thermal ALD of TiAl on Al-terminated γ-TiAl(110) from TiCpCl3, then AlH3(N(CH3)3), doses: 10 Pa for 2 s then 100 Pa for 10 s, with 5 s purges
functional: a mean-field microkinetic model on RPBE//rev-vdW-DF2 (worse than guessing on published processes)
remark: this model missed its lab check; the model has no sink for the precursor's carbon, so any that stays limits growth; no growth of TiAl, with solid TiH2 favoured; that may be false, as this functional puts deposition too far uphill; not yet steady
net growth per cycle (GPC) of Al at 100 °C: 0.0060 atoms/nm²
net growth per cycle (GPC) of Ti at 100 °C: 0.00 atoms/nm²

thermal-mode ALD of NiAl, step 1 Ni(PF3)4, step 2 AlCl3, step 3 H2, on the NiAl(110) growth surface with both Al and Ni in the terminating layer, doses: 10 Pa for 2 s then 100 Pa for 10 s then 100 Pa for 10 s, with 5 s purges
functional: a mean-field microkinetic model on r2SCAN+rVV10//rev-vdW-DF2 (worse than guessing on published processes)
remark: this model missed its lab check; no growth of NiAl; that may be false, as this functional puts deposition too far uphill; not yet steady
net growth per cycle (GPC) of Al at 400 °C: 0.0054 atoms/nm²
net growth per cycle (GPC) of Ni at 400 °C: 0.00 atoms/nm²

Al3Ti film grown by thermal ALD from sequential TiI4 and Al(C2H5)3 exposures, in that order, on Al-terminated Al3Ti(110), doses: 10 Pa for 2 s then 100 Pa for 10 s, with 5 s purges
functional: a mean-field microkinetic model on RPBE//rev-vdW-DF2 (worse than guessing on published processes)
remark: this model missed its lab check; saturation is unsure, as dense layers rebuild the surface; etching; that may be false, as this functional puts deposition too far uphill; the amount may depend on the film's assumed reach
net growth per cycle (GPC) of Al at 200 °C: -4.7 atoms/nm²
net growth per cycle (GPC) of Ti at 200 °C: -1.6 atoms/nm²
net growth per cycle (GPC) of Al at 300 °C: -11 atoms/nm²
net growth per cycle (GPC) of Ti at 300 °C: -3.8 atoms/nm²

RuAl film grown by thermal ALD from sequential Ru(CO)5 and Al(CH3)3 exposures, in that order, on Al-terminated RuAl(100), doses: 10 Pa for 2 s then 100 Pa for 10 s, with 5 s purges
functional: a mean-field microkinetic model on RPBE//rev-vdW-DF2 (worse than guessing on published processes)
remark: this model missed its lab check; growth from the precursor alone may be false; the model has no sink for the precursor's carbon, so any that stays limits growth; no growth of RuAl, with solid C favoured; that may be false, as this functional puts deposition too far uphill; not yet steady
net growth per cycle (GPC) of Al at 300 °C: 0.035 atoms/nm²
net growth per cycle (GPC) of Ru at 300 °C: 0.00 atoms/nm²

thermal ALD of Al3Ta on Al-terminated Al3Ta(110) from TaCl5, then AlH(CH3)2, doses: 10 Pa for 2 s then 100 Pa for 10 s, with 5 s purges
functional: a mean-field microkinetic model on r2SCAN+rVV10//rev-vdW-DF2 (worse than guessing on published processes)
remark: this model missed its lab check; saturation is unsure, as dense layers rebuild the surface; the cycles deposit an excess of the co-reactant's metal, off the film's composition; the amount may depend on the film's assumed reach; the co-reactant alone keeps depositing its own metal
net growth per cycle (GPC) of Al at 300 °C: 95 atoms/nm²
net growth per cycle (GPC) of Ta at 300 °C: 2.5 atoms/nm²
net growth per cycle (GPC) of Al at 400 °C: 5700 atoms/nm²
net growth per cycle (GPC) of Ta at 400 °C: 4.7 atoms/nm²

thermal ALD of Al3Sc on Al/Sc-terminated Al3Sc(111) from Sc(MeCp)3, then Al(CH3)2Cl, then H2, doses: 10 Pa for 2 s then 100 Pa for 10 s then 100 Pa for 10 s, with 5 s purges
functional: a mean-field microkinetic model on RPBE//rev-vdW-DF2 (worse than guessing on published processes)
remark: this model missed its lab check; growth from the precursor alone may be false; the precursor already loosens a ligand as it lands; the model has no sink for the precursor's carbon, so any that stays limits growth; no growth of Al3Sc, with solid C favoured; that may be false, as this functional puts deposition too far uphill; not yet steady
net growth per cycle (GPC) of Al at 100 °C: -0.065 atoms/nm²
net growth per cycle (GPC) of Sc at 100 °C: -0.021 atoms/nm²

thermal atomic layer deposition of CoAl by sequential pulses of Co(CO)3(NO) and AlH3(N(CH3)3) on the Al/Co-terminated CoAl(110) surface, doses: 10 Pa for 2 s then 100 Pa for 10 s, with 5 s purges
functional: a mean-field microkinetic model on rev-vdW-DF2 (worse than guessing on published processes)
remark: this model missed its lab check; growth from the precursor alone may be false; the model has no sink for the precursor's carbon, so any that stays limits growth; saturation is unsure, as dense layers rebuild the surface; the cycles deposit an excess of the co-reactant's metal, with solid AlN favoured; the co-reactant alone keeps depositing its own metal
net growth per cycle (GPC) of Al at 200 °C: 530 atoms/nm²
net growth per cycle (GPC) of Co at 200 °C: 0.00 atoms/nm²

thermal ALD of RhAl on Al/Rh-terminated RhAl(110) from Rh(C2H4)2Cp, then Al(N(CH3)2)3, then H2, doses: 10 Pa for 2 s then 100 Pa for 10 s then 100 Pa for 10 s, with 5 s purges
functional: a mean-field microkinetic model on RPBE//rev-vdW-DF2 (worse than guessing on published processes)
remark: this model missed its lab check; the model has no sink for the precursor's carbon, so any that stays limits growth; no growth of RhAl, with solid AlN favoured; that may be false, as this functional puts deposition too far uphill; not yet steady
net growth per cycle (GPC) of Al at 300 °C: 0.022 atoms/nm²
net growth per cycle (GPC) of Rh at 300 °C: 0.00 atoms/nm²

thermal ALD of IrAl on Al/Ir-terminated IrAl(110) from Ir(Me-amd)(CO)2, then Al(CH3)2Cl, then H2, doses: 10 Pa for 2 s then 100 Pa for 10 s then 100 Pa for 10 s, with 5 s purges, Me-amd: N,N'-dimethylacetamidinate
functional: a mean-field microkinetic model on RPBE//rev-vdW-DF2 (worse than guessing on published processes)
remark: this model missed its lab check; growth from the precursor alone may be false; the precursor already loosens a ligand as it lands; the model has no sink for the precursor's carbon, so any that stays limits growth; unlimited, CVD-like growth from an endless supply of gas, off the film's composition
net growth per cycle (GPC) of Al at 300 °C: 18 atoms/nm²
net growth per cycle (GPC) of Ir at 300 °C: 63 atoms/nm²

thermal ALD of CuAl2 on Al-terminated θ-CuAl2(001) from [CuI]3, then Al(C2H5)3, doses: 10 Pa for 2 s then 100 Pa for 10 s, with 5 s purges
functional: a mean-field microkinetic model on optB88-vdW//rev-vdW-DF2 (worse than guessing on published processes)
remark: this model missed its lab check; growth from the precursor alone may be false; saturation is unsure, as dense layers rebuild the surface; unlimited, CVD-like growth from an endless supply of gas, off the film's composition
net growth per cycle (GPC) of Al at 400 °C: 3100 atoms/nm²
net growth per cycle (GPC) of Cu at 400 °C: 6400 atoms/nm²